Calculated properties

* orthorhombic La7B in Cmcm: DFT (r2SCAN) E_f -0.06 eV/atom
* MnTa9Nb2S6 in Pma2: r²SCAN+rVV10 E_f -0.69 eV/atom
* MnNiSi in Pnma: DFT (r2SCAN) E_f -0.53 eV/atom
* monoclinic CoSbF6 in P21: r²SCAN+U+rVV10 E_f -2.40 eV/atom